First-principles data

α-In2Se3-like monolayer Ga2Se3, at -4% biaxial strain, in a form with sixfold metals and the middle anion centred (AbCaB), on the polar form's lattice; PBEsol (remark: not checked against measurements; the gap closes away from the polar form, so it's sensitive to the k-mesh); energy relative to the polar form 154.82 meV per 5-atom cell